First-principles data

Crystal & Case & Method & Remark & Result \\
\hline
SiMe2(NMe2)2 adsorbed on α-quartz SiO2(0001) with 9.7 geminal silanols per nm² & coverage 0.70 per nm², intact & ωB97M-V//r2SCAN+rVV10 & the same calculation in r2SCAN+rVV10 missed its lab check & adsorption energy (negative if bound) -0.68 eV \\
adsorbed CH$_4$ species on the N-terminated (10-11) facet of ε-phase TaN & - & rev-vdW-DF2 & this method missed its lab check & adsorption energy (negative if bound) -0.44 eV \\
Hf(MeCp)2Me(OMe) adsorbed on TiN(111), with a full layer of O in the places of the next N, and H on one O in three & molecular adsorbate, areal density 0.62 nm⁻² & rev-vdW-DF2 & not checked against measurements; an idealized termination & adsorption energy (negative if bound) -1.12 eV \\
SiH$_4$(ads) on TiSi$_2$(111) (C54 phase, Si termination) with a precoverage of 8.8 Si/nm² & in-plane cell area 1.36 nm² & RPBE//rev-vdW-DF2 & the same calculation in rev-vdW-DF2 missed its lab check on clean surfaces & adsorption energy (negative if bound) 0.13 eV \\
AlHMe2 adsorbed on Si(100)-(2×1), with one Cl on each dimer atom & coverage 0.85 per nm², intact & ωB97M-V//r2SCAN+rVV10 & not checked against measurements; counts from the monomer, though the vapour can be largely dimers; at best metastable, as a reacted form is lower in r2SCAN+rVV10 & adsorption energy (negative if bound) -0.50 eV \\
adsorbed CH$_3$C(CH$_2$)CH$_3$ on Mo(111) & - & RPBE//rev-vdW-DF2 & the same calculation in rev-vdW-DF2 missed its lab check & adsorption energy (negative if bound) -0.14 eV; formation energy (against CH4(g) and H2(g)) 3.53 eV \\
fluorine atom adsorbed on the clean (10-10) facet of AlN & surface concentration 1.08E14 cm-2 & HSE06-D3//r2SCAN+rVV10 & not checked against measurements & adsorption energy (negative if bound) -4.57 eV; adsorption energy (against half a free F2 molecule) -3.80 eV \\
SiH$_4$ adsorbed on a bare amorphous HfO$_2$ slab & molecular adsorbate, areal density 0.84 nm⁻² & HSE06-D3//r2SCAN+rVV10 & not checked against measurements; one small patch, and a learned potential made the glass; at best metastable, as a reacted form is lower in r2SCAN+rVV10 & adsorption energy (negative if bound) -1.04 eV \\
AlMe2Cl adsorbed on hydroxylated α-Al2O3(0001), with 15.3 bridging OH per nm² & molecular adsorbate, areal density 0.73 nm⁻² & RPA@PBEsol//r2SCAN+rVV10 & not checked against measurements; counts from the monomer, though the vapour can be largely dimers & adsorption energy (negative if bound) -1.66 eV \\
CF$_3$COOH/RuO$_2$(110), clean surface & molecular adsorbate, areal density 0.85 nm⁻² & rev-vdW-DF2 & the same calculation in r2SCAN+rVV10 missed its lab check; at best metastable, as a reacted form is lower in r2SCAN+rVV10 & adsorption energy (negative if bound) -1.25 eV \\
H$_2$ adsorbed on the CH$_3$-precovered Al-terminated θ-CuAl$_2$(001) surface (8.2 CH$_3$/nm²) & in-plane cell area 1.46 nm² & rev-vdW-DF2 & this method missed its lab check on clean surfaces & adsorption energy (negative if bound) -0.06 eV; change in adsorption energy from the clean surface (positive if weaker) -0.01 eV \\
ZnMe2 adsorbed on β-Si3N4(0001) with 6.0 NH2 and 6.0 NH per nm² & molecular adsorbate, areal density 0.67 nm⁻² & RPBE-D3//r2SCAN+rVV10 & not checked against measurements & adsorption energy (negative if bound) -0.60 eV \\
CF$_2$/m-ZrO$_2$(-111) (clean surface) & molecular adsorbate, areal density 0.75 nm⁻² & RPBE-D3//r2SCAN+rVV10 & not checked against measurements; partly dissociated, with a bond stretched by over 18%; at best metastable, as a reacted form is lower in r2SCAN+rVV10; a bond of the surface opens & adsorption energy (negative if bound) -1.51 eV \\
WO$_2$F on tetragonal WSi$_2$(112) with Si termination & - & rev-vdW-DF2 & this method missed its lab check & adsorption energy (negative if bound) -4.62 eV; formation energy (against W(s), HF(g), H2O(g) and H2(g)) -2.84 eV \\
acetic acid adsorbed on bare amorphous InGaZnO4 & molecular adsorbate, areal density 0.86 nm⁻² & ωB97M-V//r2SCAN+rVV10 & not checked against measurements; one small patch, and a learned potential made the glass; at best metastable, as a reacted form is lower in r2SCAN+rVV10 & adsorption energy (negative if bound) -1.70 eV \\
N$_2$ on Ru(0001) with one hcp-hollow O per four surface Ru atoms in a (2×2) arrangement & molecular adsorbate, areal density 0.99 nm⁻² & RPBE & not checked against measurements & adsorption energy (negative if bound) -0.37 eV \\
CoCp2 adsorbed on Co(0001) & - & rev-vdW-DF2 & this method missed its lab check & adsorption energy (negative if bound) -1.41 eV; formation energy (against Co(s), CH4(g) and H2(g)) 10.98 eV \\
CH$_3$N(CH$_3$)CH$_2$C(CH$_3$)O adsorbed on NiAl(110) exposing both Al and Ni atoms & - & r2SCAN+rVV10//rev-vdW-DF2 & the same calculation in rev-vdW-DF2 missed its lab check & adsorption energy (negative if bound) -1.77 eV; formation energy (against CH4(g), H2O(g), NH3(g) and H2(g)) 4.34 eV \\
benzaldehyde adsorbed on bare β-Mo2N(001) & coverage 0.69 per nm², intact & r2SCAN+rVV10 & this method missed its lab check; the surface is metastable, as it has a lower form & adsorption energy (negative if bound) -4.13 eV \\
HF adsorbed on bare Ni(111) & coverage 1.20 per nm², intact & r2SCAN+rVV10 & this method missed its lab check & adsorption energy (negative if bound) -0.26 eV \\
AsH$_3$ on the unpassivated (111) face of bixbyite-phase Y$_2$O$_3$ & molecular adsorbate, areal density 0.52 nm⁻² & RPBE-D3//r2SCAN+rVV10 & not checked against measurements; at best metastable, as a reacted form is lower in r2SCAN+rVV10 & adsorption energy (negative if bound) -0.52 eV \\
CO$_2$ on the (211) surface of rhodium precovered with 15.0 oxygen atoms per nm² & in-plane cell area 1.07 nm² & RPBE//rev-vdW-DF2 & the same calculation in rev-vdW-DF2 missed its lab check on clean surfaces; the surface itself rearranges; the search may have missed a lower arrangement of the layer & adsorption energy (negative if bound) 0.09 eV \\
SiH$_2$/monolayer MoS$_2$, freestanding & molecular adsorbate, areal density 0.72 nm⁻² & ωB97M-V//r2SCAN+rVV10 & not checked against measurements & adsorption energy (negative if bound) -0.85 eV \\
atomic Cl adsorbed on zinc-blende ZnS(110), with one H2S for each top Zn, a third of them split into SH and H & surface concentration 0.82E14 cm-2 & rev-vdW-DF2//r2SCAN+rVV10 & not checked against measurements; the surface is metastable, as it has a lower form; at best metastable, as a reacted form is lower in r2SCAN+rVV10 & adsorption energy (negative if bound) -1.44 eV; adsorption energy (against half a free Cl2 molecule) -0.03 eV \\
oxygen atom adsorbed on the clean (100) facet of TaC & surface concentration 0.78E14 cm-2 & rev-vdW-DF2 & the same calculation in r2SCAN+rVV10 missed its lab check; a bond of the surface opens & adsorption energy (negative if bound) -6.27 eV; adsorption energy (against half a free O2 molecule) -3.19 eV \\
CH3CH(CH3)NH2 adsorbed on Si-terminated CoSi2(111) & - & optB88-vdW//rev-vdW-DF2 & the same calculation in rev-vdW-DF2 missed its lab check & adsorption energy (negative if bound) -1.26 eV; formation energy (against CH4(g), NH3(g) and H2(g)) 0.82 eV \\
HCHO(ads) on clean W(110) & molecular adsorbate, areal density 0.88 nm⁻² & RPBE & the same calculation in r2SCAN+rVV10 missed its lab check & adsorption energy (negative if bound) -1.71 eV \\
surface-bound CH$_3$ on PtSi (011) in the b < a < c axis setting, Si-terminated & - & r2SCAN+rVV10//rev-vdW-DF2 & the same calculation in rev-vdW-DF2 missed its lab check & adsorption energy (negative if bound) -3.08 eV; formation energy (against CH4(g) and H2(g)) -0.73 eV \\
aniline adsorbed on hydroxylated β-Ga2O3(010), with 5.8 terminal OH and 5.8 bridging OH per nm² & molecular adsorbate, areal density 0.73 nm⁻² & ωB97M-V//r2SCAN+rVV10 & not checked against measurements & adsorption energy (negative if bound) -1.25 eV \\
adsorbed CH$_3$CHNCH$_3$ on Cu(111) & - & rev-vdW-DF2 & this method missed its lab check & adsorption energy (negative if bound) -0.72 eV; formation energy (against CH4(g), NH3(g) and H2(g)) 2.74 eV \\
SiH3(NiPr2) adsorbed on bare anatase TiO2(101) & coverage 0.86 per nm², intact & ωB97M-V//r2SCAN+rVV10 & not checked against measurements & adsorption energy (negative if bound) -0.91 eV \\
acetic acid adsorbed on bare GaAs(110) & coverage 0.74 per nm², intact & HSE06-D3//r2SCAN+rVV10 & the same calculation in r2SCAN+rVV10 missed its lab check & adsorption energy (negative if bound) -1.08 eV \\